First-principles data

According to r²SCAN+rVV10, an N atom (bonded to N, and to Al of the surface) of intact adsorbed N2 on clean α-Al2O3(0001) surface (surface coverage 0.73 nm⁻²) has a N-N bond distance of 1.09 angstrom, an adsorbate–substrate bond distance d(N–Al) of 2.12 angstrom and a vertical distance above the highest heavy atom of the adsorbate-free surface of 2.3 angstrom. At the HSE level, an O vacancy in amorphous In-Zn oxide (In:Zn = 1:1) (26 sampled sites that can trap electrons, Fermi level at the conduction band minimum) (remark: a learned potential made the glass; not checked against measurements) shows a percentage of sites whose stable charge state is +2 of 73 % and a percentage of sites whose stable charge state is 0 of 27 %. At the transition-state theory on rev-vdW-DF2//r²SCAN+rVV10 level, the reaction HfCp(NMe2)3 → C11H22HfN3* + H* (by C-H scission; HfCp(NMe2)3 = (cyclopentadienyl)tris(dimethylamido)hafnium) at a full inhibitor layer of acetylacetone (enol) (bound by Hacac → C5H7O2* + ½ H2; 2.5 per nm²), less one molecule per cell, on Ru(0001) (clean surface) (A = 1.57 nm², P = 10 Pa) (remark: not checked against measurements; with estimated vibrations) shows a log10 of the surface reaction rate constant relative to the adsorbed state, k in s⁻¹, T = 250 °C of 4.4. At the r²SCAN level, a hydrogen interstitial defect in HfZrO4 (Pc, No. 7) (polar orthorhombic phase, Hf and Zr in alternate (001) planes, charge -1, C1 symmetry, local vibrational mode: the 3rd highest of 3) shows a H→D isotope shift of the defect's harmonic vibrational frequency of -272.5 cm^-1 and a harmonic isotopic frequency ratio ω_H/ωD (D substituted for the H atom of the defect) of 1.328. According to ωB97M-V//ωB97X-D3(BJ), Cl-atom loss on electron ionization of gaseous GeCl2(C2H4) (products: GeCl(C2H4)⁺ + Cl + 2 e⁻) (remark: not checked against measurements) has a 0 K thermochemical limit for the reaction of 10.68 eV. At the r²SCAN on r²SCAN+rVV10 geometries level, a Zr atom (in C7H13N2Zr; bonded to 2 N and 5 C, and to N of the surface) of the adsorbed product of the step N-Zr(C5H5)(NMe2)2* + NH3 → N-Zr(C5H5)(NH2)(NMe2)* + HNMe2 (earlier: ZrCp(NMe2)3 binds at N-H and loses NMe2 as HNMe2) on β-Si3N4(0001) surface with 6.0 NH2 and 6.0 NH groups per nm² (surface coverage 0.67 nm⁻²) (remark: the product may have lower forms) shows a net Bader charge of the zirconium atom in the ground state of 2.33 e, a final-state Bader charge of Zr, including the core-hole charge of 2.23 e and a Bader electrons gained by the adsorbate upon core-hole creation (overestimates the charge transfer) of 0.31. At the LAK on r²SCAN geometries level, an O atom (bonded to 1 In, 1 Ga and 1 Zn; 3.20 Å from the defect) at interstitial H (charge -1; as a hydroxyl; nearest metals Zn at 2.4 Å, Ga at 2.4 Å, Zn at 2.7 Å, In at 3.1 Å and In at 3.3 Å) in amorphous InGaZnO4 (remark: such values missed their lab check; a learned potential made the glass; metals trap two of the electrons, and in HSE06 such forms are almost never as stable as charge +1; includes a lasting rearrangement of the glass) shows an electric quadrupole coupling constant C_Q of the O-17 nucleus of 4.17 MHz. According to HSE, a substitutional nickel impurity at the hafnium site in monoclinic HfO2 (P21/c, No. 14) (charge +1, spin 1/2, about C1 symmetry, nucleus: Ni with 6 O at 1.84 to 2.06 Å, part of the defect, 1.95 Å from the atom with the most spin) (remark: transition-metal guests' couplings missed their lab check; a lower, rearranged state exists; the ground state is unsure; much of the isotropic part may be the PAW potential's error; the orbital term is left out, and may be large) has an isotropic ⁶¹Ni hyperfine interaction of 17.1 MHz. According to HSE, interstitial H near the Si0.75Ge0.25/Si(001) interface, with the Si0.75Ge0.25 pseudomorphic (in Si0.75Ge0.25, 1.3 Å from interface 1, bonds to 2 Si in charge state +1, to 1 Si in charge state -1) (remark: one site in one model) has an integrated spin density in charge state -1 of 0.00 Bohr magnetons, a nearest-neighbor distance of the H atom, to Si, charge state -1 of 1.689 angstrom and an intrinsic atomic orbital (IAO) partial charge of H in charge state -1 of -0.24 e. According to PBEsol at r²SCAN's lattice, interstitial Li next to interstitial O in diamond cubic Si (Fd-3m) (charge +1, Cs symmetry, local vibrational mode: the 3rd highest of 4, mainly a stretch of O-Li) has a harmonic vibrational frequency (64-site supercell, single k-point) of 560 cm^-1. At the CCSD(T)//ωB97X-D3(BJ) level, the gas-phase dissociative electron attachment e⁻ + ZnHMe → ZnMe + H⁻ (remark: not checked against measurements) shows a 0 K thermochemical limit for the reaction of 2.69 eV. At the PBE0-D3(BJ)//ωB97X-D3(BJ) level, the formation of W(N(CH3)2)Cl4 and SiH3Cl from WCl5 and SiH3N(CH3)2 by gas-phase ligand exchange (remark: not checked against measurements; strong spin-orbit coupling is left out) shows a 298 K reaction enthalpy of -70.2 kJ/mol.